DFT results

According to HSE06, a B substitutional on Hf in monoclinic hafnium oxide in P2<sub>1</sub>/c (net magnetization 2 μB (q = +1), 1 μB (q = 0)) (remark: it has rearranged away from the named sites; the same atoms are lower as another defect; such values missed their lab check) has an accepting-mode phonon energy ħΩ for charge state +1, along the +1/0 configuration coordinate of 25 meV, a Franck–Condon energy E<sub>FC</sub> in final charge state 0, from the ground-state geometry of initial charge state +1 of 1.32 eV, a mean number of phonons emitted (Huang–Rhys factor) on relaxing in charge state 0 from the charge +1 geometry of 39, an accepting-mode phonon energy ħΩ for charge state 0, along the +1/0 configuration coordinate of 29 meV and a PL FWHM (0 K, electron capture, initial charge +1) of 0.54 eV.

At the DD-r2SCAN level, Y on Hf's site in HfZrO4 in Pc (net spin 1 μB at charge 0 and 0 μB at charge -1) (remark: the same atoms are lower as another defect; such values missed their lab check) shows an accepting-mode phonon energy ħΩ for charge state 0, along the 0/-1 configuration coordinate of 27 meV, a Franck–Condon energy E<sub>FC</sub> in final charge state -1, from the ground-state geometry of initial charge state 0 of 1.35 eV, a mean number of phonons emitted (Huang–Rhys factor) on relaxing in charge state -1 from the charge 0 geometry of 39, an accepting-mode phonon energy ħΩ for charge state -1, along the 0/-1 configuration coordinate of 30 meV and a PL FWHM (0 K, electron capture, initial charge 0) of 0.56 eV.

According to r2SCAN, a Zn substitutional on Si in beta-silicon nitride in P6<sub>3</sub>/m (net magnetization 1 μB (q = +1), 2 μB (q = 0)) (remark: the spin is unsure; a lower electronic state was found; one vibration describes it poorly; one charge would lose its carrier to a band; such values missed their lab check) has an accepting-mode phonon energy ħΩ for charge state +1, along the +1/0 configuration coordinate of 71 meV, a mean number of phonons emitted (Huang–Rhys factor) on relaxing in charge state 0 from the charge +1 geometry of 100, an accepting-mode phonon energy ħΩ for charge state 0, along the +1/0 configuration coordinate of 37 meV and a PL FWHM (0 K, electron capture, initial charge +1) of 1.00 eV.

According to HISS, the vacancy in diamond cubic silicon (net magnetization 1 μB (q = +1), 0 μB (q = 0)) (remark: the spin is unsure; a lower electronic state was found; may be wrong, to judge by measurements; such values missed their lab check) has an accepting-mode phonon energy ħΩ for charge state +1, along the +1/0 configuration coordinate of 17 meV, a Franck–Condon energy E<sub>FC</sub> in final charge state 0, from the ground-state geometry of initial charge state +1 of 0.61 eV, a mean number of phonons emitted (Huang–Rhys factor) on relaxing in charge state 0 from the charge +1 geometry of 41 and an accepting-mode phonon energy ħΩ for charge state 0, along the +1/0 configuration coordinate of 15 meV.

At the HISS level, Ni on Ge's site in diamond-cubic Ge in Fd-3m (net spin 2 μB at charge 0 and 1 μB at charge -1) (remark: the spin is unsure; such values missed their lab check) shows an accepting-mode phonon energy ħΩ for charge state 0, along the 0/-1 configuration coordinate of 11 meV, a Franck–Condon energy E<sub>FC</sub> in final charge state -1, from the ground-state geometry of initial charge state 0 of 0.10 eV, a mean number of phonons emitted (Huang–Rhys factor) on relaxing in charge state -1 from the charge 0 geometry of 7.9, an accepting-mode phonon energy ħΩ for charge state -1, along the 0/-1 configuration coordinate of 12 meV and a PL FWHM (0 K, electron capture, initial charge 0) of 0.05 eV.

At the r2SCAN level, a Pt substitutional on Ga in IGZO in P2/m (ordered cations, spin moment of 1 μB in the +2 charge state and 0 μB in the +1 charge state) (remark: one charge would lose its carrier to a band; such values missed their lab check) shows an accepting-mode phonon energy ħΩ for charge state +2, along the +2/+1 configuration coordinate of 20 meV, a Franck–Condon energy E<sub>FC</sub> in final charge state +1, from the ground-state geometry of initial charge state +2 of 0.77 eV, a mean number of phonons emitted (Huang–Rhys factor) on relaxing in charge state +1 from the charge +2 geometry of 25, an accepting-mode phonon energy ħΩ for charge state +1, along the +2/+1 configuration coordinate of 24 meV and a PL FWHM (0 K, electron capture, initial charge +2) of 0.42 eV.

At the DD-r2SCAN level, a Li substitutional on In in zincblende indium phosphide (net magnetization 1 μB (q = -1), 0 μB (q = -2)) (remark: such values missed their lab check) shows an accepting-mode phonon energy ħΩ for charge state -1, along the -1/-2 configuration coordinate of 8 meV, a Franck–Condon energy E<sub>FC</sub> in final charge state -2, from the ground-state geometry of initial charge state -1 of 0.20 eV, a mean number of phonons emitted (Huang–Rhys factor) on relaxing in charge state -2 from the charge -1 geometry of 11, an accepting-mode phonon energy ħΩ for charge state -2, along the -1/-2 configuration coordinate of 17 meV and a PL FWHM (0 K, electron capture, initial charge -1) of 0.19 eV.

According to HISS, a vacancy of Si in 3C-SiC in F-43m (net spin 1 μB at charge +1 and 0 μB at charge 0) (remark: the same atoms are lower as another defect; may be a broken-symmetry spin state; the spin is unsure; such values missed their lab check) has an accepting-mode phonon energy ħΩ for charge state +1, along the +1/0 configuration coordinate of 59 meV, a Franck–Condon energy E<sub>FC</sub> in final charge state 0, from the ground-state geometry of initial charge state +1 of 0.39 eV, a mean number of phonons emitted (Huang–Rhys factor) on relaxing in charge state 0 from the charge +1 geometry of 5.6, an accepting-mode phonon energy ħΩ for charge state 0, along the +1/0 configuration coordinate of 62 meV and a PL FWHM (0 K, electron capture, initial charge +1) of 0.41 eV.

At the r2SCAN level, a Si substitutional on Zr in baddeleyite (zirconia) (total magnetic moment 1 μB for q = +1 and 0 μB for q = 0, metastable configuration at q = +1) (remark: such values missed their lab check) shows an accepting-mode phonon energy ħΩ for charge state +1, along the +1/0 configuration coordinate of 32 meV, a Franck–Condon energy E<sub>FC</sub> in final charge state 0, from the ground-state geometry of initial charge state +1 of 1.28 eV, a mean number of phonons emitted (Huang–Rhys factor) on relaxing in charge state 0 from the charge +1 geometry of 29, an accepting-mode phonon energy ħΩ for charge state 0, along the +1/0 configuration coordinate of 39 meV and a PL FWHM (0 K, electron capture, initial charge +1) of 0.63 eV.

At the HISS level, a B substitutional on Si in alpha-quartz silica in P3<sub>2</sub>21 (total magnetic moment 2 μB for q = +1 and 1 μB for q = 0, metastable configuration at q = +1) (remark: the same atoms are lower as another defect; such values missed their lab check) shows an accepting-mode phonon energy ħΩ for charge state +1, along the +1/0 configuration coordinate of 38 meV, a Franck–Condon energy E<sub>FC</sub> in final charge state 0, from the ground-state geometry of initial charge state +1 of 1.94 eV, a mean number of phonons emitted (Huang–Rhys factor) on relaxing in charge state 0 from the charge +1 geometry of 49 and an accepting-mode phonon energy ħΩ for charge state 0, along the +1/0 configuration coordinate of 35 meV.

According to DD-r2SCAN, a Ca substitutional on Ga in hexagonal gallium nitride (net magnetization 1 μB (q = 0), 0 μB (q = -1)) (remark: such values missed their lab check) has an accepting-mode phonon energy ħΩ for charge state 0, along the 0/-1 configuration coordinate of 32 meV, a Franck–Condon energy E<sub>FC</sub> in final charge state -1, from the ground-state geometry of initial charge state 0 of 0.67 eV, a mean number of phonons emitted (Huang–Rhys factor) on relaxing in charge state -1 from the charge 0 geometry of 17, an accepting-mode phonon energy ħΩ for charge state -1, along the 0/-1 configuration coordinate of 35 meV and a PL FWHM (0 K, electron capture, initial charge 0) of 0.42 eV.

At the DD-r2SCAN level, a Cr substitutional on In in bixbyite indium oxide in Ia-3 (6-fold O-coordinated In site, mean distance 2.19 Å, total magnetic moment 1 μB for q = +2 and 2 μB for q = +1) (remark: such values missed their lab check) shows an accepting-mode phonon energy ħΩ for charge state +2, along the +2/+1 configuration coordinate of 35 meV, a Franck–Condon energy E<sub>FC</sub> in final charge state +1, from the ground-state geometry of initial charge state +2 of 1.31 eV, a mean number of phonons emitted (Huang–Rhys factor) on relaxing in charge state +1 from the charge +2 geometry of 37, an accepting-mode phonon energy ħΩ for charge state +1, along the +2/+1 configuration coordinate of 32 meV and a PL FWHM (0 K, electron capture, initial charge +2) of 0.56 eV.